Simulation summary

Compound; Space group; System; Method; Result
CsOH·4H2O; P1, no. 1; -; r2SCAN+rVV10; theoretical E_g^dir 5.31 eV
Cs1 O1 Po2 Ti2; P4/mmm, no. 123; -; r2SCAN; net magnetization 0.00 μB per atom
chromium(II) chloride; P21/c, no. 14; -; r2SCAN+rVV10; net magnetization 0.00 μB per atom
GdTa3C4; R-3m; -; r2SCAN; "maximum local magnetic moment 6.91 μB; μ_0M 0.00 T; absolute value of the spin polarization at E_F 0.0 %; E(lowest non-FM order) − E(FM) -8 meV per magnetic atom"
Cd1 Fr2 Po4 Sn1; I-42m, no. 121; -; r2SCAN+rVV10; mean atomic volume 42.6 Å³/atom
CsSn2Br5; I4/mcm; -; r2SCAN+rVV10; E_f -1.18 eV atom⁻¹
Cu2 Se3 Si1; Cmc21, no. 36; -; r2SCAN, on the structure from HSEsol; electronic contribution to the dielectric constant (r2SCAN) 9.33
Cr4 Na3 O12; C2, no. 5; -; r2SCAN+U; "maximum local magnetic moment 2.33 μB; μ_0M 0.00 T; E(lowest non-FM order) − E(FM) -2 meV per magnetic atom"
tetragonal barium carbide; -; -; r2SCANh; theoretical energy band gap 2.67 eV
Ag1 F6 K1 Ni2; P4/mmm, no. 123; -; r2SCAN+U; mean atomic volume 12.6 Å³/atom
Cl1 O2 U1; Pmma, no. 51; -; r2SCAN+rVV10; "maximum local magnetic moment 0.86 μB; μ_0M 0.00 T; E(lowest non-FM order) − E(FM) -11 meV per magnetic atom"
Cl2 Eu2 Se1; P-3m1, no. 164; -; r2SCAN+rVV10; net magnetization 2.80 μB per atom
Sc2AsSe; P4/mmm; -; r2SCAN; "calculated density 4.97 g/cm³; energy above the convex hull of competing phases 18 meV atom⁻¹; E_coh per atom 5.11 eV atom⁻¹; electronic DOS g(E_F) 0.38 per eV per atom"
Lu2MoO4(SeO3)2; P-1; -; DD-RSH-CAM with spin-orbit coupling; theoretical lowest direct band-to-band transition energy minus band gap in DD-RSH-CAM 0.11 eV
Ca12 Cl27 Sb1; R-3, no. 148; -; r2SCAN+rVV10; net magnetization 0.00 μB per atom
Ruddlesden-Popper SrLa2Al2O7; -; element: Al; r2SCAN; "principal EFG component V_zz at Al 1.42 10²¹ V/m²; Al quadrupolar asymmetry parameter η_Q 0.00; C_Q(²⁷Al) 5.03 MHz; highest ²⁷Al NQR frequency 1.51 MHz"